{"compound": "zinc blende InP", "system": "S(P) defect", "method": "r2SCAN+rVV10", "net atomic charge of S from Bader analysis, defect charge state +1 [e]": -0.99}
{"compound": "ferroelectric LiNbO3", "space_group": "R3c, No. 161", "system": "S(O) defect", "method": "DFT (r2SCAN)", "remark": "this charge state isn't settled", "net atomic charge of S from Bader analysis, defect charge state -1 [e]": -1.08}
{"compound": "YAl3N4", "space_group": "Cm, No. 8", "system": "S(N) defect, ordered-alloy cell, site 2a, Al coordination number 4, mean interatomic distance to these Al atoms 2.02 Å", "method": "DFT (r2SCAN)", "net atomic charge of S from Bader analysis, defect charge state +1 [e]": -1.68}